RPBE on r2SCAN geometries run on Ta2C (tantalum hemicarbide) (P-3m1), point defect Fe_{i} (remark: not checked against measurements) finished: solution energy (against bulk Fe) = 4.19 eV
PBEsol on r2SCAN geometries run on Ni2Al3 (P-3m1), Ag on Ni's site (remark: not checked against measurements) finished: solution energy (against bulk Ag and bulk Ni) = 1.60 eV
r2SCAN+rVV10 run on vitreous Nb2O5, one N2 molecule, site of lowest insertion energy in one supercell, nearest atom of the unperturbed glass 2.77 Å from its center, tightest contact N–Nb 2.60 Å (remark: not checked against measurements; a learned potential made the glass) finished: solution energy (from the free gas, negative if bound) = -0.42 eV, zero-point correction to the solution energy = 0.05 eV
PBEsol on rescaled r2SCAN geometries run on RhAl (Pm-3m), He trapped at a vacancy of Al, He next to 8 Rh and 6 Al, including the vacancy's formation, He taken from He gas, removed Al referred to the pure element (remark: not checked against measurements) finished: solution energy (without zero-point energy) = 3.76 eV, solution energy (with zero-point energy from r2SCAN) = 3.85 eV
r2SCAN+rVV10 on rescaled r2SCAN geometries run on WC (P-6m2), B trapped at a vacancy of W, B next to 2 C, including the vacancy's formation, B taken from α-rhombohedral B, removed W referred to the pure element (remark: not checked against measurements) finished: solution energy (without zero-point energy) = 5.55 eV
r2SCAN run on NbSi2 (niobium disilicide) (P6222), point defect Sc_{Nb}, rich limits from the elemental reference phases or the onset of spontaneous vacancy formation, neglecting secondary compound phases (remark: not checked against measurements) finished: solution energy (Nb-rich, Sc from bulk Sc) = 0.57 eV, solution energy (Si-rich, Sc from bulk Sc) = -1.04 eV
r2SCAN run on HfB2 (hafnium diboride) (P6/mmm), point defect Mn_{Hf}, rich limits from the elemental reference phases or the onset of spontaneous vacancy formation, neglecting secondary compound phases (remark: not checked against measurements; may not be converged with the cell's size) finished: solution energy (Hf-rich, Mn from bulk Mn) = 2.91 eV, solution energy (B-rich, Mn from bulk Mn) = -0.30 eV
r2SCAN run on Mo3Si (trimolybdenum silicide) (Pm-3n), point defect Ni_{i} (remark: not checked against measurements) finished: solution energy (against bulk Ni) = 4.72 eV